Simulation summary

crystal & case & theory & nitrogen–hydrogen bond length for the most positive hydrogen [Å] & vibrational ZPE [kJ mol⁻¹] & Ga coordination number \\
\hline
[Ga(C$_2$H$_4$NO$_2$)$_3$] species in an aqueous medium & octahedral, singlet, ligand bound by 3 amine N and 3 carboxyl O; ligand, in any protonation state: glycinate & B3LYP-D4/C-PCM with no outer waters & 1.023 & 559.5 & 6 \\